Simulation summary

Crystal & Symmetry & Theory & Excess enthalpy over a mechanical mixture of R-3m FrKCl2 and R-3m FrKBr2 [meV per atom] \\
\hline
FrKBrCl & P2/m & HSE12 & 7.713 \\